* RuRh2Pt (I-4m2): PET-OMat-S (machine-learned potential) heat of formation 0.0 eV atom⁻¹
* BaAuIn3 (I4mm): MS2 (remark: doubtful: it includes the strain energy of another functional's geometry) heat of formation -0.5 eV atom⁻¹
* Ag2 Ga1 S4 Y1 (#82): HSE06 heat of formation -1.0 eV atom⁻¹
* Au1 Nb1 (#67): mBEEF heat of formation -0.2 eV atom⁻¹
* Co2 Fe1 N1 Pt1 (#123): HSE06 heat of formation -0.3 eV atom⁻¹
* Au1 Ba2 O4 (#139): r2SCAN+D4 heat of formation -1.9 eV atom⁻¹
* YTaSb (P4/nmm): r2SCAN heat of formation -0.7 eV atom⁻¹
* S7 Sn3 Te1 Ti1 (#156): HSE06+D3(BJ) (remark: doubtful: it includes the strain energy of another functional's geometry) heat of formation -0.7 eV atom⁻¹
* Cu1 S1 Sc1 Te1 (#12): PBEsol heat of formation -1.1 eV atom⁻¹
* Au1 La1 Sb2 Zn1 (#156): PET-MAD-S 1.6 (machine-learned potential) heat of formation -0.7 eV atom⁻¹
* Y2Ag2Te (P-6m2): HSE06 heat of formation -0.7 eV atom⁻¹
* Y4 Zr1 (#87): HSE06 heat of formation 0.1 eV atom⁻¹
* Ru2PtNi (P4mm): HSE06 (remark: doubtful: it includes the strain energy of another functional's geometry) heat of formation 0.1 eV atom⁻¹
* Cs1 Rh1 S2 (#71): HSE06 heat of formation -0.8 eV atom⁻¹
* La1 O6 Ru1 Sr2 (#2): WC (remark: not the ground state; doubtful: it includes the strain energy of another functional's geometry) heat of formation -2.5 eV atom⁻¹
* Cu2 Ga1 La1 (#166): RPA@r2SCAN heat of formation -0.3 eV atom⁻¹
* As1 K1 O1 Sr2 (#123): r2SCAN heat of formation -1.7 eV atom⁻¹
* Hg2 Mg3 S6 Zn1 (#156): HSE06 heat of formation -1.0 eV atom⁻¹
* Ir1 Nb6 Pt1 (#200): HSE06 (remark: doubtful: it includes the strain energy of another functional's geometry) heat of formation -0.5 eV atom⁻¹
* MgAl2Se4 (I-4): r2SCAN+D3(BJ) heat of formation -1.2 eV atom⁻¹
* CrFeCoSn (F-43m): OFR2 (remark: doubtful: it includes the strain energy of another functional's geometry) heat of formation 0.3 eV atom⁻¹
* AgInTe2 (I-42d): optB88-vdW heat of formation -0.2 eV atom⁻¹; vs measured: formation enthalpy = -123 kJ/mol, or -0.3187 eV/atom
* Mg1 Pb1 S1 Se1 (#12): r2SCAN heat of formation -1.1 eV atom⁻¹
* Au1 P1 S1 Se1 (#1): vdW-DF3-opt1 heat of formation -0.1 eV atom⁻¹
* Cu1 Lu1 S2 (#166): PBEsol heat of formation -1.2 eV atom⁻¹
* Ca3 Mg1 (#194): LDA heat of formation 0.0 eV atom⁻¹
* ordered Ba2.5Sr0.5OS2 (#12): SevenNet-0 (machine-learned potential) heat of formation -2.2 eV atom⁻¹
* La1 Li1 S1 Te1 (#156): r2SCAN heat of formation -1.9 eV atom⁻¹
* La1 Lu1 Se3 (#62): r2SCAN+SOC (remark: doubtful: it includes the strain energy of another functional's geometry) heat of formation -2.2 eV atom⁻¹
* Cs1 H2 I1 (#59): optB88-vdW heat of formation -1.0 eV atom⁻¹
* Al5 Cu1 Ru4 (#123): r2SCAN heat of formation -0.7 eV atom⁻¹
* Cu6 S8 Ta1 V1 (#115): HSE06 heat of formation -0.7 eV atom⁻¹